slab model of the orthorhombic Pca21 ZrO2 (001) surface (free-standing, 8 cation layers), polar axis c, bare, faces named by its polarization as cut
functional: r2SCAN+rVV10
remark: not checked against measurements; the film left that phase as it relaxed, and what it became depends on the search
excess energy per surface area (mean of both faces, relative to the crystal): 1.832 J/m²
energy relative to the bulk monoclinic (P21/c) phase: 416.2 meV per cation
vacuum level at the polarization's positive face minus that at its negative face: -0.04 eV

slab model of the orthorhombic Pca21 Hf0.5Zr0.5O2 (001) surface (free-standing, 6 cation layers), polar axis c, Hf and Zr in alternate planes, at +3% biaxial strain, with 1 × (OH⁻ added on the positive face and H⁺ added on the negative face) per 28 Å² cell
functional: r2SCAN+rVV10
remark: not checked against measurements; includes the effect of the field from its faces' net charge
excess energy per surface area (mean of both faces, relative to the equally strained crystal and free H2O at 0 K): 1.415 J/m²
energy relative to the bulk monoclinic (P21/c) phase without strain and free H2O at 0 K: 533.2 meV per cation

a free-standing (001) film of 12 cation layers cut from polar orthorhombic (Pca21) HfO2, polar axis c, bare, faces named by its polarization as cut
functional: one-shot HSE06 on r2SCAN+rVV10 orbitals and geometries
remark: not checked against measurements; the film left that phase as it relaxed, and what it became depends on the search; the phase may yet survive in DFT; a lower form may have been missed
excess energy per surface area (mean of both faces, relative to the crystal): 1.486 J/m²
energy relative to the bulk monoclinic (P21/c) phase: 274.4 meV per cation